First-principles data

formula & system & method & remark & result \\
\hline
amorphous-phase InGaZnO4 & In atom (with a share of the trapped electrons; neighbours O at 2.16, 2.23, 2.32 and 2.39 Å; nearest metal Ga at 3.30 Å; 3.45 Å from the defect) at interstitial H (charge -1; as a hydroxyl; nearest metals Ga at 2.4 Å, Ga at 2.5 Å, Ga at 2.7 Å, In at 2.8 Å and Ga at 2.9 Å) & r2SCAN ΔSCF & not checked against measurements; a learned potential made the glass; it may ionize in a larger cell; metals trap two of the electrons, and in HSE06 such forms are almost never as stable as charge +1; without the cell's charged background, about 0.2 eV higher per unit of positive charge & indium 3d core-level binding energy minus its mean value in the film without defects -1.15 eV \\
(101) surface of α-cristobalite SiO2 with 4.9 fluorine atoms per square nanometer & etch step (*O)3SiF + H(g) → (*O)2SiHF + *O• (H• breaking the Si-O back bond, from the Si side), 1.63 nm² surface cell & r2SCAN+rVV10 & - & ZPE correction to E_ads (before reaction) 0.03 eV; zero-point vibrational energy (ZPVE) contribution to the reaction energy from isolated reactants to product 0.17 eV \\